Computed values

HfV2H4 [I41/a]
functional: BLYP
DOS near E_F (about ±0.4 eV): 0.515 states/eV per atom

RuCoGeSi [P21], (001) surface, 14.1 Å film
functional: LDA
remark: doubtful: it includes the strain energy of another functional's geometry
specific surface energy: 2.33 J/m²

ordered Zr0.5Ti0.5C [R-3m]
functional: revPBE
DOS near E_F (about ±0.4 eV): 0.162 states/eV per atom

L11 NiCu, (11-20) surface plane, 3.7 Å thick layer
functional: PBEsol
specific surface energy: 2.40 J/m²

ilmenite-type MnSnO3
functional: r2SCAN
maximum spin magnetic moment on a single atom: 4.155 Bohr magnetons

TiNiAl4 [Amm2], (010) surface plane, 7.8 Å thick layer
functional: PBEsol
specific surface energy: 1.65 J/m²

NaLiPd6 [C2/m], Pt substituting for Pd (next to 3 Li, 1 Na and 8 Pd), under +2% of biaxial strain in the (001) plane ({101} on the underlying tetragonal axes), 16.7% Pt
functional: PBEsol
lattice parameter a: 8.941 Å
lattice constant b: 3.932 Å
c: 7.545 Å
average nearest-neighbor distance at the 12-coordinate dopant site: 2.745 Å
ΔV_atom/V_atom: 0.347 %

Pb4SSeTe2 [Fmmm], Cl substituting for S, 12.5% Cl
functional: PBE
lattice parameter a: 8.954 Å
lattice constant b: 12.81 Å
c: 17.93 Å
average nearest-neighbor distance at the 6-coordinate dopant site: 3.289 Å
ΔV_atom/V_atom: 0.578 %

MgZnO2 [P3m1], Mn substituting for Zn, under +3% of biaxial strain in the (0001) plane, 1 in 9
functional: PBEsol
total magnetization of the cell: 5.001 Bohr magnetons
maximum spin magnetic moment on a single atom: 4.312 Bohr magnetons

MoW2O9 [Cmmm]
functional: PBE
Voigt–Reuss–Hill shear modulus: 110.6 GPa
Hill-averaged Young's modulus: 273.0 GPa

InAlPSb [R3m], (11-20) surface plane, 8.6 Å thick layer
functional: PBE+D3(BJ)
conduction band minimum below the vacuum level: 3.92 eV

TaWO4 [I41md], (110) surface, 9.8 Å film
functional: PBEsol
workfunction: 4.94 eV